Simulation summary

Compound & Space group & Case & Functional & Remark & Result \\
\hline
SnPtSSe$_{3}$ & P3m1 & neutral antisite Sn on the S sublattice, 24-atom host supercell & PBE & - & density of states within about 0.4 eV of the Fermi level 0.277 states/eV per atom \\
Au3Ag3Sn2 & P-6m2 & neutral Sn vacancy (site 2 of 2), 24-atom cell & PBE & doubtful & density of states within about 0.4 eV of the Fermi level 0.274 states/eV per atom \\
CoNi$_{3}$Si$_{8}$ & Pm$\bar{3}$m & neutral vacant Ni site, 24-atom host supercell & PW91 & - & density of states within about 0.4 eV of the Fermi level 0.258 states/eV per atom \\
ordered TaAs$_{0.5}$P$_{0.5}$ & Imm2 & in-plane biaxial strain of -1%, (001)-oriented, i.e. {001} in the tetragonal setting & r2SCAN & - & density of states within about 0.4 eV of the Fermi level 0.172 states/eV per atom \\
PtLi$_{2}$H$_{2}$ & I4/mmm & - & PBEsol & - & density of states within about 0.4 eV of the Fermi level 0.101 states/eV per atom \\
LiBeIrCu & F$\bar{4}$3m & Ag at the Cu position, 1 in every 8 substituted & r2SCAN & - & density of states within about 0.4 eV of the Fermi level 0.248 states/eV per atom \\
HfZr2N3 & P-3m1 & F substituting for N (next to 6 Zr), 16.7% F & PBE+SOC & - & density of states within about 0.4 eV of the Fermi level 0.388 states/eV per atom \\
Sr$_{2}$CuAsO$_{6}$ & Fm$\bar{3}$m & In at the As position, 1 in every 4 substituted & r2SCAN & doubtful & density of states within about 0.4 eV of the Fermi level 0.457 states/eV per atom \\
TiZnGa$_{2}$ & P4/mmm & neutral antisite Zn on the Ti sublattice, 32-atom host supercell & PBE & - & density of states within about 0.4 eV of the Fermi level 0.400 states/eV per atom \\
ordered Sn$_{0.125}$Si$_{0.375}$Ge$_{0.5}$ & P3m1 & - & PBE & - & density of states within about 0.4 eV of the Fermi level 0.096 states/eV per atom \\
RuCo$_{3}$Si$_{4}$ & R3 & Bi at the Si position (next to 5 Co, 2 Ru and 6 Si), x_Bi = 25% & PBEsol & - & density of states within about 0.4 eV of the Fermi level 0.574 states/eV per atom; net spin moment of the cell 0.000 μB; largest spin moment on one atom 0.000 μB \\
TiCuAl$_{4}$ & Cmmm & Fe at the Cu position, 1 in every 4 substituted & PBE & - & density of states within about 0.4 eV of the Fermi level 0.492 states/eV per atom \\
fluorite-type Al$_{2}$Cu & - & neutral vacant Cu site, 24-atom host supercell & vdW-DF-C09 & - & density of states within about 0.4 eV of the Fermi level 0.299 states/eV per atom \\
ordered InSe$_{0.75}$S$_{0.25}$ & Pm$\bar{3}$m & - & LDA & - & density of states within about 0.4 eV of the Fermi level 0.466 states/eV per atom; highest zone-centre vibration of the computed cell 162.7 cm⁻¹ \\
KCuF$_{3}$ & Pm$\bar{3}$m & - & r2SCAN & - & density of states within about 0.4 eV of the Fermi level 0.338 states/eV per atom \\
Cu$_{2}$CdSnO$_{4}$ & P312 & - & PBEsol & doubtful & density of states within about 0.4 eV of the Fermi level 0.170 states/eV per atom \\
TaIrSi & Pnma & Pd at the Ir position, 1 in every 8 substituted & optB88-vdW & - & density of states within about 0.4 eV of the Fermi level 0.330 states/eV per atom \\
TaWSSe$_{3}$ & P3m1 & neutral S interstitial, 24-atom host supercell & PBE & doubtful: the average over energy may be far from the value at the Fermi level itself, and can even change the other way & density of states within about 0.4 eV of the Fermi level 0.297 states/eV per atom \\
WTi$_{3}$Si$_{4}$ & Pmm2 & -0.5% biaxial epitaxial strain on (001), i.e. {10-10} referred to the hexagonal parent cell & PBE & - & density of states within about 0.4 eV of the Fermi level 0.569 states/eV per atom \\
HfTiVN$_{3}$ & P3m1 & O at the N position (next to 3 Hf and 3 Ti), x_O = 16.7% & LAK & - & density of states within about 0.4 eV of the Fermi level 0.493 states/eV per atom \\
CaF2-type NiSi$_{2}$ & - & Bi at the Si position, 1 in every 16 substituted & PBEsol & - & density of states within about 0.4 eV of the Fermi level 0.314 states/eV per atom \\
Fe$_{3}$Co$_{3}$Pd$_{2}$PtNi$_{3}$ & Pm & - & r2SCAN & - & density of states within about 0.4 eV of the Fermi level 0.788 states/eV per atom; spin polarisation near the Fermi level -63.29 %; largest spin moment on one atom 3.059 μB \\
LaPt5 & P6/mmm & - & PBEsol & - & density of states within about 0.4 eV of the Fermi level 0.661 states/eV per atom \\
IrCo$_{2}$NiAl$_{4}$ & Pmm2 & neutral antisite Co on the Ni sublattice, 32-atom host supercell & BLYP & - & density of states within about 0.4 eV of the Fermi level 0.457 states/eV per atom; spin polarisation near the Fermi level 9.38 %; net spin moment of the cell 2.417 μB; largest spin moment on one atom 0.376 μB \\
Si$_{4}$GeC$_{3}$ & P$\bar{4}$3m & - & PW91 & doubtful & density of states within about 0.4 eV of the Fermi level 0.114 states/eV per atom \\
δ-WN & - & (0001) biaxial strain, ε$_{∥}$ = +0.8% & LDA & - & density of states within about 0.4 eV of the Fermi level 0.497 states/eV per atom \\
ordered Hf$_{0.5}$Ti$_{0.5}$Si$_{2}$ & F222 & - & PW91 & - & density of states within about 0.4 eV of the Fermi level 0.345 states/eV per atom \\
NiCuSb$_{2}$ & P$\bar{3}$m1 & Al at the Ni position, x_Al = 25% & LDA & - & density of states within about 0.4 eV of the Fermi level 0.404 states/eV per atom \\
D03 Mg$_{3}$Pr & - & - & PBEsol & not the ground state; doubtful & density of states within about 0.4 eV of the Fermi level 2.479 states/eV per atom; spin polarisation near the Fermi level 78.52 % \\
Pt3NiAl4 & R3 & - & r2SCAN & doubtful & density of states within about 0.4 eV of the Fermi level 0.182 states/eV per atom \\
BaSrZrNbO6 & F-43m & neutral Sr-on-Ba antisite, 40-atom cell & optB88-vdW & doubtful & density of states within about 0.4 eV of the Fermi level 0.203 states/eV per atom \\
Fe7Co & Im-3m & neutral Co vacancy, 32-atom cell & PBEsol & - & density of states within about 0.4 eV of the Fermi level 0.903 states/eV per atom; spin polarisation near the Fermi level 17.07 %; net spin moment of the cell 67.86 μB; largest spin moment on one atom 2.351 μB \\